First-principles data

With PBE+D3(BJ), we obtain for In4Au3P7 (space group R3m) a density of states N(E) averaged over approximately E$_F$ ± 0.4 eV of 0.443 states/eV per atom.
With LAK, we obtain for Ti3VO8 (space group P-4m2) (at 2.5 GPa) a density of states N(E) averaged over approximately E$_F$ ± 0.4 eV of 0.224 states/eV per atom, a spin polarisation of the electronic states near the Fermi level of 99.40 % and a maximum spin magnetic moment on a single atom of 1.046 μ_B.
Calculations on rhombohedral lithium iron cobalt selenide (Li$_4$Fe$_3$CoSe$_8$) (space group R$\bar{3}$m, No. 166) with vdW-DF-C09 yield a density of states N(E) averaged over approximately E$_F$ ± 0.4 eV of 0.667 states/eV per atom, a spin polarisation of the electronic states near the Fermi level of -67.19 % and a maximum spin magnetic moment on a single atom of 1.040 μ_B.
With GGA-PBE, we obtain for orthorhombic titanium iron silicide (TiFe$_6$Si$_6$) (space group Cmmm, No. 65) (remark: doubtful) a density of states N(E) averaged over approximately E$_F$ ± 0.4 eV of 0.834 states/eV per atom and a maximum spin magnetic moment on a single atom of 1.379 μ_B.
Calculations on hexagonal Mo-Al compound MoAl$_5$ (space group P6$_3$22, No. 182) (-2% uniaxial strain along [0001]) with vdW-DF-C09 yield a density of states N(E) averaged over approximately E$_F$ ± 0.4 eV of 0.198 states/eV per atom.
Calculations on orthorhombic ordered Sr$_5$Ge$_{1.5}$Si$_{1.5}$ (space group F222, No. 22) (-1.5% biaxial strain in the (100) plane) with GGA-PBEsol (remark: doubtful) yield a density of states N(E) averaged over approximately E$_F$ ± 0.4 eV of 0.481 states/eV per atom.
With LDA, we obtain for trigonal hafnium titanium niobium nitride (HfTiNbN$_3$) (space group P$\bar{3}$m1, No. 164) (-1.5% uniaxial strain along [0001]) a density of states N(E) averaged over approximately E$_F$ ± 0.4 eV of 0.392 states/eV per atom.
Calculations on ZrTa2C3 (space group P-3m1) (+3.6% biaxial strain in the (0001) plane) with rev-vdW-DF2 yield a density of states N(E) averaged over approximately E$_F$ ± 0.4 eV of 0.288 states/eV per atom.
Calculations on TaNb5P6 (space group Imm2) (-1.2% biaxial strain in the (010) plane) with r²SCAN yield a density of states N(E) averaged over approximately E$_F$ ± 0.4 eV of 0.208 states/eV per atom.
Calculations on triclinic ordered PtS$_{0.5}$Se$_{1.5}$ (space group P$\bar{1}$, No. 2) with PBE+D3(BJ) yield a density of states N(E) averaged over approximately E$_F$ ± 0.4 eV of 0.217 states/eV per atom and a ΔE vs. Pm order of 0.168 meV atom⁻¹.
Calculations on rhombohedral Ir-Co compound IrCo (space group R$\bar{3}$m, No. 166) (-2.4% biaxial strain in the (11-20) plane) with GGA-PBE yield a density of states N(E) averaged over approximately E$_F$ ± 0.4 eV of 1.241 states/eV per atom and a maximum spin magnetic moment on a single atom of 1.385 μ_B.
Calculations on hexagonal tantalum vanadium nitride (TaVN$_2$) (space group P$\bar{6}$m2, No. 187) (P-6m2 order with 33% unlike pairs) with optB88-vdW yield a density of states N(E) averaged over approximately E$_F$ ± 0.4 eV of 0.575 states/eV per atom and a ΔE vs. P3m1 order of 24.33 meV atom⁻¹.